Task: estimate the PBEsol ΔSCF on r2SCAN geometries result for a substitutional Sn atom paired with a substitutional N atom in diamond cubic Si (charge +1, atom: Sn with 1 N at 2.41 Å and 3 Si at 2.57 Å, part of the defect) (remark: such values missed their lab check, which had only other elements; one k-point can split like atoms by about 0.3 eV; less sure, as charge may have moved towards the hole).
Answer: core-level Sn 3d binding-energy shift (relative to Sn on Si's site at charge 0) 0.96 eV

Q: What does PBEsol ΔSCF on r2SCAN+rVV10 geometries give for an N atom (in C6H4N3; bonded to 2 N, and to Zr of the surface) of reacted benzotriazole (split into C6H4N3 (on Zr) and H (on O)) on hydroxylated monoclinic ZrO2(-111), with 4.5 bridging OH per nm² (coverage 0.75 per nm²) (remark: not checked against measurements; other products may be lower)?
A: The core-level N 1s binding-energy shift (relative to N bonded to 2 N in gaseous benzotriazole) is -1.12 eV.

Task: estimate the ωB97M-V//ωB97X-D3(BJ) result for the gas-phase dissociation SnMe2F2⁻ → SnMe2F⁻ + F (remark: not checked against measurements).
Answer: dissociation energy at 0 K 3.67 eV

Task: estimate the rev-vdW-DF2 result for PhEt adsorbed on Mo(110) (PhEt: ethylbenzene) (remark: this method missed its lab check on binding energies).
Answer: harmonic free energy of adsorption at 10 Pa (200 °C) -1.34 eV, harmonic free energy of adsorption at 10 Pa (300 °C) -1.05 eV and harmonic free energy of adsorption at 10 Pa (400 °C) -0.77 eV

Task: estimate the DFT (PBEsol) result for polar orthorhombic (Pca21) ZrO2 with uncompensated vacancies on 1.56% of the O sites (stress-free, Zr32O63 cell, uniform polarization reversal through the tetragonal structure) (remark: the same calculation in r2SCAN+rVV10 missed its lab check; real films switch at far lower fields).
Answer: intrinsic coercive field from the path's steepest slope (forward) 10.7 MV/cm and intrinsic coercive field from the path's steepest slope (backward) 11.0 MV/cm

Task: estimate the ωB97M-V/C-PCM//B3LYP-D4 result for the cleavage of the Ge-H bond in GeH2(GeH3)-H (Ge cluster model) by aqueous OH⁻ (explicit solvation by 3 extra waters, 1 molar etchant, direct channel, not via an adduct) (remark: this method missed its lab check).
Answer: Gibbs energy of the reactant complex relative to the separated reactants (25 °C) 40.1 kJ/mol, Gibbs energy of the intermediate relative to the separated reactants (with the bond broken and a new group on the center, 25 °C) 117.0 kJ/mol, Gibbs energy of the second transition state relative to the separated reactants (H transfer, 25 °C) 120.7 kJ/mol and Gibbs energy of the product complex relative to the separated reactants (25 °C) 17.1 kJ/mol

Task: estimate the PBEsol on r2SCAN geometries result for an extra Ta atom in amorphous Ti37Al27C36 (relaxed from the largest voids, mean over sites) (remark: not checked against measurements; a learned potential made the glass).
Answer: solution energy (against bulk Ta) -0.14 eV

Q: What does r2SCAN meta-GGA give for (V, N)-codoped Pbcn HfO2 with 12.5% of the cations replaced by V and 6.25% of the anions by N (cell and ions relaxed to zero stress, single Hf28V4O60N4 SQS cell) (remark: not checked against measurements)?
A: The calculated band gap (counting any defect levels) is 2.45 eV.